Calculated properties

antipolar orthorhombic (Pbca) HfO2 with Pr on 12.5% of the cation sites and compensating vacancies on 3.12% of the O sites, stress-free, one quasi-random Hf28Pr4O62 cell by HSE06 on r2SCAN+rVV10 geometries (remark: not checked against measurements; the polar phase is strongly distorted) → ΔE vs. Pca2_1 1.0 meV per formula unit